With GAM, we obtain for CaInO6I (space group P312) a conduction-band effective mass of 0.46 m_0.